Simulation summary

When TiO₂ with a rutile-type crystal structure ((101) film strained 50% of the way to the lattice of RuO2, space group P21/c) is calculated with HSE06 on r²SCAN+rVV10 geometries (remark: not checked against measurements), the calculated band gap Eg is 3.42 eV.
We ran ωB97M-V/SMD//B3LYP-D4 on the first intermediate in the aqueous cleavage of the Si-O bond of SiF3-OSi(OH)3 (a cluster model of SiO2) by F⁻ (3 further explicit waters, etchant at 1 mol/L, associative path; at this point: adduct) and found that its Wiberg bond index of the Si–O bond to the leaving group is 0.69, its intrinsic atomic orbital (IAO) charge on the Si center is 2.05 e and its q_IAO(leaving O) is -1.04 e.
When the reaction Ga* + 3 F* + HCl(g) → Ga vacancy + GaF2Cl(g) + HF(g) at a top Ga atom (originally bonded to 3 F and 2 O) on fluorinated beta-Ga₂O₃(010), 11.6 F/nm² (1.37 nm² cell) is calculated with HSE06-D3(BJ)//r²SCAN+rVV10 (remark: r2SCAN+rVV10 missed its lab check on which materials etch; the surface is metastable, as it has a lower form), the overall reaction energy per removed atom is 3.88 eV.
We ran r²SCAN-D4//ωB97X-D3(BJ) on gaseous SiMe(NCO) (name: (isocyanato)(methyl)silicon) (remark: not checked against measurements) and found that its VIE is 8.42 eV, its adiabatic ionization potential is 8.04 eV, its E(neutral) − E(anion) with both at the neutral equilibrium geometry is 0.86 eV, its AEA is 1.04 eV and its E(neutral) − E(anion) at the anion's equilibrium geometry is 1.22 eV.
When the gas-phase reaction AsCl2Br → AsCl2 + Br is calculated with a collision-limit estimate on CCSD(T)//PBE0-D3(BJ) (remark: not checked against measurements), the log10 of an upper bound on the high-pressure rate constant in s⁻¹ at 200 °C is -10.5, the log10 of an upper bound on the high-pressure rate constant in s⁻¹ at 300 °C is -5.8 and the log10 of an upper bound on the high-pressure rate constant in s⁻¹ at 400 °C is -2.6.
We ran rev-vdW-DF2//r²SCAN+rVV10 on the etch step (*Cl)(*O)2ZnCl → the surface without it + ZnCl2(g) (ZnCl2 leaving; once the site has reacted with 2 HCl) on bare amorphous InGaZnO₄ surface (1.16 nm² cell) (remark: not checked against measurements; one patch of a glass that a learned potential made; other bonds change too; the products lie above the transition state; the saddle covers only part of the step) and found that its Ea,overall (largest rise from any state to a later one, incl. desorption) is 1.68 eV.
When interstitial Mo in Mo5Si3 (I4/mcm) (having pushed one Si off its site) is calculated with RPBE + dilute-defect thermodynamics (remark: not checked against measurements), the low-temperature effective formation energy at exact stoichiometry is 5.31 eV.
When Mo6 cluster on W(110) (unreacted with the surface) is calculated with DFT (PBEsol) (remark: the same calculation in r2SCAN+rVV10 missed its lab check), the energy of the heaped or upright form less the flat-lying form is 2.00 eV.
When the reaction In(CH3)3(g) → In(CH3)2* + CH3* (dissociative adsorption; In(CH3)2 goes to the As atom and CH3 to the Ga atom) at two top atoms that surface each other across a trough (bare Ga and bare As) on clean GaAs(110) (1.35 nm² cell) is calculated with RPBE//r²SCAN+rVV10 (remark: not checked against measurements), the energy of reaction, from isolated reactants to product is -0.16 eV.
We ran HSE06 ΔSCF on r²SCAN+rVV10 geometries on a C atom (in C12H14Hf; bonded to 3 C and Hf; one of 2 alike) of the adsorbed product of the step O-H* + O-Hf(MeCp)2(OMe)* → (O)2Hf(MeCp)2* + MeOH (earlier: Hf(MeCp)2Me(OMe) binds at O-H and loses Me as CH4) on amorphous SiO2 with 4.1 OH per nm² (coverage 0.69 per nm²) (remark: its lab check passed, but had no case like this; one small patch, and a learned potential made the glass; the surface is metastable, as it has a lower form; the product may have lower forms) and found that its C 1s BE (vs. E_vac of the adsorbate-free surface, one-point calibration to experiment) is 290.43 eV.
We ran hybrid DFT (HSE06) on interstitial hydrogen close to the interface of o-Hf₀.₅Zr₀.₅O₂(100) with amorphous SiO₂ (4.1 Å into the orthorhombic Hf0.5Zr0.5O2 from interface 2, bonded to 1 O at charge +1, bonded to 1 Hf + 2 Zr at charge -1) (remark: one site in one model; the H stays a proton, with its electrons on the stack's own atoms; this method missed its lab check) and found that its isotropic 91Zr hyperfine parameter at the most spin-polarized atom in charge state 0 is 31.0 MHz.
When initially unpassivated molybdenum (100) surface with sulfur adsorbed to an areal density of 2.5 atoms/nm² (0.79 nm² cell) is calculated with r²SCAN+rVV10 (remark: from a provisional projection; r2SCAN+rVV10's magnetism here may be an artefact), the initial-state average ICOHP of the back bonds to Mo left unbroken, for surface Mo that gains 1 added S neighbors is -2.16 eV and the mean ICOHP of remaining molybdenum–molybdenum back bonds after the modification at surface Mo attached to 1 added S is -1.84 eV.